First-principles data

Al2At3 [I41/amd]
functional: GGA-PBEsol
calculated band gap: 0.00 eV

Ba3O9SrTa2 [P-3m1]
functional: EV93
ε_∞ (isotropic average): 4.237
isotropically averaged refractive index n(λ → ∞): 2.058
birefringence (n_e − n_o): -0.065

As3Ga2In5Sb4 [R3m]
functional: r2SCAN meta-GGA
cell length a: 4.418 Å
unit cell dimension c: 75.97 Å
ρ: 5.529 g/cm3
⟨d_NN⟩: 2.660 Å

SnGe5S2Te4 [Cm], +2% uniaxial strain along [100], other dimensions held
functional: PET-MAD-S 1.6 (machine-learned potential)
frequency of the lowest Γ-point optical mode (negative values denote imaginary frequencies): 41.27 cm-1